Simulation summary

r2SCAN run on LaSn3 on Si(001) finished: energy per unit interface area = 0.69 J/m²